r2SCAN gives the (11-22) surface of AlCo3Sc2 in P6_3/mmc, #194 a surface energy of 1.9 J/m2. r2SCAN predicts that the (111) surface of NiAcC2 in Pmc2_1, #26 (no spin) has a surface energy of 1.0 J/m2. r2SCAN gives the (023) surface of GeV2O5 in Cmcm, #63 a surface energy of 1.1 J/m2. r2SCAN predicts that the (100) surface of WSr3O6 in Cc, #9 has a surface energy of 1.0 J/m2. r2SCAN gives the (110) surface of V2Cu2O7 in Fdd2, #43 a surface energy of 0.5 J/m2. r2SCAN gives the (001) surface of AlSi2As in I-42d, #122 a surface energy of 0.8 J/m2. r2SCAN predicts that the (100) surface of W2Cs3Si2N8 in Pmm2, #25 has a surface energy of 0.9 J/m2. r2SCAN predicts that the (110) surface of GaCu2Ca2 in Immm, #71 has a surface energy of 0.8 J/m2. r2SCAN predicts that the (10-1) surface of IrNi3O8 in P2/m, #10 has a surface energy of 0.7 J/m2. r2SCAN predicts that the (11-20) surface of Al2Fe3MnWV in R3m, #160 (no spin) has a surface energy of 3.3 J/m2. r2SCAN predicts that the (11-22) surface of Pd2CaB in P6_222, #180 has a surface energy of 1.3 J/m2. r²SCAN+rVV10 gives the (11-1) surface of SnCd30Se21S11 in Cm, #8 a surface energy of 0.5 J/m2. r2SCAN gives the (103) surface of Ir2PdO6 in P4_2/mnm, #136 a surface energy of 1.6 J/m2. r²SCAN+rVV10 gives the (01-12) surface of Zr3Y5N8 in R-3m, #166 a surface energy of 1.6 J/m2. r2SCAN predicts that the (112) surface of Al2InZr in I4/mmm, #139 has a surface energy of 1.2 J/m2. r²SCAN+rVV10 predicts that the (211) surface of SnBaAs2 in I-42d, #122 (remark: perhaps lowered by a distortion) has a surface energy of 0.6 J/m2. r2SCAN gives the (01-15) surface of MnNi3Al4 in R-3m a surface energy of 1.8 J/m2. r²SCAN+rVV10 predicts that the (-111) surface of PtGe5As2 in P-1, #2 has a surface energy of 1.0 J/m2. r2SCAN predicts that the (0001) surface of Ga4V7O16 in R-3m has a surface energy of 0.8 J/m2. r2SCAN gives the (11-1) surface of La2TiN3 in C2/c a surface energy of 1.2 J/m2. r2SCAN gives the (10-17) surface of LiNbO3-type ZnPbO3 (remark: may be polar) a surface energy of 1.3 J/m2. r²SCAN+rVV10 gives the (210) surface of cadmoindite (In2CdS4) a surface energy of 0.8 J/m2. r2SCAN gives the (107) surface of Au2Cu in I4/mmm, #139 a surface energy of 1.0 J/m2. r²SCAN+rVV10 gives the (101) surface of In3TlP4 in I-42m, #121 a surface energy of 0.9 J/m2. r2SCAN predicts that the (210) surface of Cd2MgCaS4 in Pc, #7 has a surface energy of 0.5 J/m2. r2SCAN predicts that the (021) surface of Ba3Si6O12N2 in Cm, #8 has a surface energy of 0.9 J/m2. r²SCAN+D4 gives the (0001) surface of Sb9Te4 in R-3m, #166 a surface energy of 0.2 J/m2. r2SCAN predicts that the (131) surface of Sn6NiDy2 in Cmmm, #65 (no spin) has a surface energy of 0.9 J/m2. r2SCAN predicts that the (107) surface of TaW4 in I4/mmm has a surface energy of 3.7 J/m2. r²SCAN+rVV10 predicts that the (111) surface of Tl4BrCl3 in Im-3m has a surface energy of 0.3 J/m2. r2SCAN predicts that the (10-14) surface of BaAl2O7B2 in R32, #155 has a surface energy of 0.8 J/m2. r2SCAN predicts that the (100) surface of RaTaO3 in Pm-3m has a surface energy of 1.3 J/m2.